Pu2NiSb4 (P-4m2, #115) / r2SCAN+rVV10 / Pu 6d partial density of states at the Fermi level per eV per Pu atom 0.20 / Pu 5f partial density of states at the Fermi level per eV per Pu atom 1.01 / Ni 3d partial density of states at the Fermi level per eV per Ni atom 0.29 / Sb 5s partial density of states at the Fermi level per eV per Sb atom 0.011 / Sb 5p partial density of states at the Fermi level per eV per Sb atom 0.20
Cr2MnZnN (Amm2) / r2SCAN meta-GGA / Cr 3d partial density of states at the Fermi level per eV per Cr atom 0.28 / Mn 3d partial density of states at the Fermi level per eV per Mn atom 0.16 / Zn 3d partial density of states at the Fermi level per eV per Zn atom 0.004 / N 2p partial density of states at the Fermi level per eV per N atom 0.043
Sc2ZrSnN (P4/mmm) / r2SCAN meta-GGA / Sc 3d partial density of states at the Fermi level per eV per Sc atom 0.92 / Zr 4d partial density of states at the Fermi level per eV per Zr atom 1.60 / Sn 5s partial density of states at the Fermi level per eV per Sn atom 0.026 / Sn 5p partial density of states at the Fermi level per eV per Sn atom 0.24 / N 2p partial density of states at the Fermi level per eV per N atom 0.15
La7Pt5Ag (Cmcm) / r2SCAN meta-GGA / La 5d partial density of states at the Fermi level per eV per La atom 0.78 / La 4f partial density of states at the Fermi level per eV per La atom 0.092 / Pt 5d partial density of states at the Fermi level per eV per Pt atom 0.064 / Ag 4d partial density of states at the Fermi level per eV per Ag atom 0.032
CrB-type NiB / r2SCAN meta-GGA / Ni 3d partial density of states at the Fermi level per eV per Ni atom 0.33 / B 2p partial density of states at the Fermi level per eV per B atom 0.16
Sr2Pt3Sn (R-3m, #166) / r2SCAN meta-GGA / Sr 4d partial density of states at the Fermi level per eV per Sr atom 0.45 / Pt 5d partial density of states at the Fermi level per eV per Pt atom 0.30 / Sn 5s partial density of states at the Fermi level per eV per Sn atom 0.095 / Sn 5p partial density of states at the Fermi level per eV per Sn atom 0.45
bcc Tb / r2SCAN meta-GGA / Tb 5d partial density of states at the Fermi level per eV per Tb atom 2.03
MnRh2Ir (P4/mmm, #123) / r2SCAN meta-GGA / Mn 3d partial density of states at the Fermi level per eV per Mn atom 0.50 / Rh 4d partial density of states at the Fermi level per eV per Rh atom 0.98 / Ir 5d partial density of states at the Fermi level per eV per Ir atom 1.01
AgGe2Te4 (P-42m, #111) / r2SCAN+rVV10 / Ag 4d partial density of states at the Fermi level per eV per Ag atom 0.070 / Ge 4s partial density of states at the Fermi level per eV per Ge atom 0.28 / Ge 4p partial density of states at the Fermi level per eV per Ge atom 0.16 / Te 5s partial density of states at the Fermi level per eV per Te atom 0.026 / Te 5p partial density of states at the Fermi level per eV per Te atom 0.44
Y6NiTe5 (C2/m, #12) / r2SCAN+rVV10 / Y 4d partial density of states at the Fermi level per eV per Y atom 0.40 / Ni 3d partial density of states at the Fermi level per eV per Ni atom 0.13 / Te 5s partial density of states at the Fermi level per eV per Te atom 0.002 / Te 5p partial density of states at the Fermi level per eV per Te atom 0.052
PtAu3Zn8 (Fmmm, #69) / r2SCAN meta-GGA / Pt 5d partial density of states at the Fermi level per eV per Pt atom 0.17 / Au 5d partial density of states at the Fermi level per eV per Au atom 0.047 / Zn 3d partial density of states at the Fermi level per eV per Zn atom 0.007
Gd10Si8O3 (P6/mmm, #191) / r2SCAN meta-GGA / Gd 5d partial density of states at the Fermi level per eV per Gd atom 0.38 / Gd 4f partial density of states at the Fermi level per eV per Gd atom 0.030 / Si 3p partial density of states at the Fermi level per eV per Si atom 0.14 / O 2p partial density of states at the Fermi level per eV per O atom 0.021
Y6Al2ON (Fm-3m, #225) / r2SCAN meta-GGA / Y 4d partial density of states at the Fermi level per eV per Y atom 0.75 / Al 3p partial density of states at the Fermi level per eV per Al atom 0.015 / O 2p partial density of states at the Fermi level per eV per O atom 0.036 / N 2p partial density of states at the Fermi level per eV per N atom 0.025
C14 YOs2 / r2SCAN meta-GGA / Y 4d partial density of states at the Fermi level per eV per Y atom 0.41 / Os 5d partial density of states at the Fermi level per eV per Os atom 1.19
Hf2MnFe (Fm-3m, #225) / r2SCAN meta-GGA / Hf 5d partial density of states at the Fermi level per eV per Hf atom 0.76 / Mn 3d partial density of states at the Fermi level per eV per Mn atom 1.25 / Fe 3d partial density of states at the Fermi level per eV per Fe atom 0.59
Ta4GaC2As (P-6m2, #187) / r2SCAN meta-GGA / Ta 5d partial density of states at the Fermi level per eV per Ta atom 0.43 / Ga 4s partial density of states at the Fermi level per eV per Ga atom 0.018 / Ga 4p partial density of states at the Fermi level per eV per Ga atom 0.16 / C 2p partial density of states at the Fermi level per eV per C atom 0.066 / As 4s partial density of states at the Fermi level per eV per As atom 0.021 / As 4p partial density of states at the Fermi level per eV per As atom 0.10
La4Ru (I41/amd, #141) / r2SCAN meta-GGA / La 5d partial density of states at the Fermi level per eV per La atom 1.03 / La 4f partial density of states at the Fermi level per eV per La atom 0.079 / Ru 4d partial density of states at the Fermi level per eV per Ru atom 0.17
CaLa2YBi4 (P2/m, #10) / r2SCAN+rVV10 / Ca 3d partial density of states at the Fermi level per eV per Ca atom 0.28 / La 5d partial density of states at the Fermi level per eV per La atom 0.23 / La 4f partial density of states at the Fermi level per eV per La atom 0.099 / Y 4d partial density of states at the Fermi level per eV per Y atom 0.20 / Bi 6s partial density of states at the Fermi level per eV per Bi atom 0.003 / Bi 6p partial density of states at the Fermi level per eV per Bi atom 0.63
MgPd12In3 (P4/mmm, #123) / r2SCAN meta-GGA / Pd 4d partial density of states at the Fermi level per eV per Pd atom 0.81 / In 5s partial density of states at the Fermi level per eV per In atom 0.20 / In 5p partial density of states at the Fermi level per eV per In atom 0.16
CoPd2Se2 (Ibam, #72) / r2SCAN meta-GGA / Co 3d partial density of states at the Fermi level per eV per Co atom 0.88 / Pd 4d partial density of states at the Fermi level per eV per Pd atom 0.33 / Se 4p partial density of states at the Fermi level per eV per Se atom 0.33
Ba3Fe2ScO8 (P2/c) / r2SCAN+U / Ba 5d partial density of states at the Fermi level per eV per Ba atom 0.030 / Fe 3d partial density of states at the Fermi level per eV per Fe atom 0.46 / Sc 3d partial density of states at the Fermi level per eV per Sc atom 0.050 / O 2p partial density of states at the Fermi level per eV per O atom 0.44
HfTi2Au6 (C2/m, #12) / r2SCAN meta-GGA / Hf 5d partial density of states at the Fermi level per eV per Hf atom 0.96 / Ti 3d partial density of states at the Fermi level per eV per Ti atom 1.47 / Au 5d partial density of states at the Fermi level per eV per Au atom 0.087
V6NiGe (Pm-3, #200) / r2SCAN meta-GGA / V 3d partial density of states at the Fermi level per eV per V atom 1.09 / Ni 3d partial density of states at the Fermi level per eV per Ni atom 0.49 / Ge 4s partial density of states at the Fermi level per eV per Ge atom 0.021 / Ge 4p partial density of states at the Fermi level per eV per Ge atom 0.20
Ca3In3SnBi2 (P-62m) / r2SCAN+rVV10 / Ca 3d partial density of states at the Fermi level per eV per Ca atom 0.33 / In 5s partial density of states at the Fermi level per eV per In atom 0.12 / In 5p partial density of states at the Fermi level per eV per In atom 0.45 / Sn 5s partial density of states at the Fermi level per eV per Sn atom 0.18 / Sn 5p partial density of states at the Fermi level per eV per Sn atom 0.15 / Bi 6s partial density of states at the Fermi level per eV per Bi atom 0.050